We ran ωB97X-D3(BJ) on gaseous GaMe(tBu) (name: (tert-butyl)(methyl)gallium) and found that its zero-point energy correction is 4.250 eV.
We ran ωB97X-D3(BJ) on gaseous ZrF4(OH2)⁻ (doublet, in loosely held pieces, anion of: aquatetrafluorozirconium) and found that its zero-point energy correction is 0.860 eV, its harmonic wavenumber of the lowest-frequency vibration is 29 1/cm and its maximum harmonic vibrational wavenumber is 3810 1/cm.
We ran ωB97X-D3(BJ) on gaseous Co(CO)2(NO)(N2)⁺ (doublet, cation of: dicarbonyl(dinitrogen)(nitrosyl)cobalt) and found that its zero-point energy correction is 0.809 eV.
We ran ωB97X-D3(BJ) on gaseous CF2BrI⁻ (doublet, anion of: bromodifluoroiodomethane) and found that its zero-point energy correction is 0.255 eV, its harmonic wavenumber of the lowest-frequency vibration is 52 1/cm and its maximum harmonic vibrational wavenumber is 1083 1/cm.
We ran ωB97X-D3(BJ) on gaseous TeHCl⁺ (doublet, cation of: chlorohydridotellurium) and found that its zero-point energy correction is 0.208 eV.
When gaseous CBr2 (name: dibromomethylene) is calculated with ωB97X-D3(BJ), the zero-point energy correction is 0.096 eV.
When gaseous Mn(EtCp)2⁺ (triplet, cation of: bis(ethylcyclopentadienyl)manganese) is calculated with ωB97X-D3(BJ), the zero-point energy correction is 7.761 eV.
We ran ωB97X-D3(BJ) on gaseous Mg(thd)⁻ (singlet, anion of: (2,2,6,6-tetramethyl-3,5-heptanedionato)magnesium) and found that its zero-point energy correction is 7.699 eV.
When gaseous Mg(thd)2⁻ (doublet, anion of: bis(2,2,6,6-tetramethyl-3,5-heptanedionato)magnesium) is calculated with ωB97X-D3(BJ), the zero-point energy correction is 15.362 eV.
When gaseous AlMe2(OAc)⁻ (doublet, anion of: (acetato)dimethylaluminium) is calculated with ωB97X-D3(BJ) (remark: the ion is at best metastable), the zero-point energy correction is 3.289 eV.
When gaseous SiH2(NHtBu)2⁺ (doublet, cation of: bis(tert-butylamino)silane (BTBAS)) is calculated with ωB97X-D3(BJ), the zero-point energy correction is 8.064 eV.
When gaseous GaMe(CF3)⁺ (singlet, cation of: methyl(trifluoromethyl)gallium) is calculated with ωB97X-D3(BJ), the zero-point energy correction is 1.365 eV.
When gaseous GaFCl⁺ (singlet, cation of: chlorofluorogallium) is calculated with ωB97X-D3(BJ), the zero-point energy correction is 0.103 eV.
When gaseous Mg(NMe2)⁺ (triplet, cation of: (dimethylamido)magnesium) is calculated with ωB97X-D3(BJ) (remark: a ground state's spin is unsure), the zero-point energy correction is 2.177 eV.
When gaseous B(vinyl)⁻ (doublet, anion of: vinylboron) is calculated with ωB97X-D3(BJ), the zero-point energy correction is 1.079 eV, the harmonic wavenumber of the lowest-frequency vibration is 278 1/cm and the maximum harmonic vibrational wavenumber is 3202 1/cm.
We ran ωB97X-D3(BJ) on gaseous CHBr3⁺ (doublet, rearranged, cation of: tribromomethane) and found that its zero-point energy correction is 0.497 eV, its harmonic wavenumber of the lowest-frequency vibration is 149 1/cm and its maximum harmonic vibrational wavenumber is 3214 1/cm.
When gaseous Al(NMe2)2⁻ (singlet, anion of: bis(dimethylamido)aluminium) is calculated with ωB97X-D3(BJ), the zero-point energy correction is 4.422 eV.
We ran ωB97X-D3(BJ) on gaseous Si(GeH3)Cl3⁺ (doublet, cation of: trichloro(germyl)silane) and found that its zero-point energy correction is 0.790 eV, its harmonic wavenumber of the lowest-frequency vibration is 65 1/cm and its maximum harmonic vibrational wavenumber is 2269 1/cm.
When gaseous Pt(O2CH)2⁺ (doublet, cation of: bis(formato)platinum) is calculated with ωB97X-D3(BJ), the zero-point energy correction is 1.322 eV.
We ran ωB97X-D3(BJ) on gaseous ZnEt(NCO)⁻ (doublet, anion of: ethyl(isocyanato)zinc) and found that its zero-point energy correction is 2.066 eV.
We ran ωB97X-D3(BJ) on gaseous OsF3⁺ (triplet, cation of: osmium trifluoride) and found that its zero-point energy correction is 0.185 eV.
We ran ωB97X-D3(BJ) on gaseous WOCl4(AsH3) (name: (arsine)tetrachlorooxotungsten) and found that its zero-point energy correction is 0.924 eV.
We ran ωB97X-D3(BJ) on gaseous WOCl4(SMe2)⁺ (doublet, in loosely held pieces, cation of: tetrachloro(dimethyl sulfide)oxotungsten) (remark: DFT may falsely share the charge between the ion's pieces) and found that its zero-point energy correction is 2.347 eV.
We ran ωB97X-D3(BJ) on gaseous IrI (name: iridium monoiodide) and found that its zero-point energy correction is 0.014 eV and its harmonic wave number ν̃_harm is 230 1/cm.